First-principles data

amorphous multicomponent oxide with In, Ga and Zn cations in a mole ratio of 4:2:3, O atom (bonded to 2 In, 1 Ga and 1 Zn at 1.85 to 2.24 Å), defect-free, quenched sample 2
functional: LAK on r2SCAN geometries
remark: such values missed their lab check; a learned potential made the glass; the sign means little, as η is near 1
nuclear quadrupole coupling constant C_Q of ¹⁷O: -2.49 MHz

(La, F) co-doped anatase TiO2 (1 La_Ti + 1 F_O in 16 f.u.), lowest arrangement found, stress-free
functional: PBEsol
remark: the same calculation in r2SCAN+rVV10 missed its lab check; the rutile cell is partly reconstructed; the rutile cell can't hold a distortion that may lower it; these methods wrongly put other TiO2 phases below rutile
relative phase energy E − E(rutile): -79.8 meV per formula unit

Σ49 (853)[-111] symmetric tilt grain boundary in bcc Mo
functional: LAK + Landauer transport
remark: the same calculation in r2SCAN missed its lab check
RA: 0.868 fΩ m²
mean electron reflectivity: 49.9 %
Landauer–Büttiker conductance per unit area: 0.5745 ×10¹⁵ S/m²

gaseous SnCl2(OtBu), name: (tert-butoxo)dichlorotin
functional: ωB97M-V//ωB97X-D3(BJ)
Sn 5s character of the vertically ionized orbital: 28 %
Cl 3p character of the vertically ionized orbital: 27 %
Sn 5p character of the vertically ionized orbital: 22 %
O 2p character of the vertically ionized orbital: 15 %
rms radius of the hole orbital for vertical ionization: 2.1 Å

Os (space group P6_3/mmc, no. 194), free-standing 0.65 nm thick (0001) film, 3 atomic layers
functional: PBEsol on rescaled r2SCAN geometries
density of states at the Fermi level: 0.785 states/(eV atom)

gas-phase dissociative electron attachment e⁻ + AsH2Et → AsHEt⁻ + H
functional: PBE0-D3(BJ)//ωB97X-D3(BJ)
remark: not checked against measurements
thermochemical threshold at 0 K: 2.08 eV

Zn-substituted polar orthorhombic HfO2 with Zn on 9.38% of cation sites and 4.69% of the O sites vacant to compensate it, stress-free, one quasi-random Hf29Zn3O61 cell
functional: r2SCAN
remark: not checked against measurements
mean optical dielectric constant: 4.61

gaseous vinyltrimethylsilane (SiMe3(vinyl)), Si atom (bonded to 4 C), isolated molecule
functional: RPBE ΔSCF on r2SCAN+rVV10 geometries
Si 2p3/2 core-electron binding energy (CEBE) relative to vacuum after calibration to a single measured line: 105.68 eV
Si 2p3/2 binding energy shift relative to Si bonded to 4 H in gas-phase SiH4: -1.42 eV